We ran PBEsol ΔSCF on HSE06+D3(BJ) geometries on a Hf atom (bonded to 5 O at 2.00 to 2.08 Å and 1 H at 2.20 Å; bonded to the added H; 3.4 Å into the amorphous HfO2 from the interface) at an O vacancy with added H (charge +1; 1.9 Å into the amorphous HfO2 from the interface) in a stack of monolayer WSe2 capped with amorphous HfO2 (remark: atoms' shifts narrowly missed their lab check; one small model of the interface; the frozen core made Hf's shifts 21% too large in test molecules) and found that its core-level Hf 4f binding-energy shift (relative to the same atom without the defect) is 0.35 eV, its initial-state part of the Hf 4f shift (relative to the same atom without the defect) is 0.41 eV and its final-state (screening) part of the Hf 4f shift (relative to the same atom without the defect) is -0.06 eV.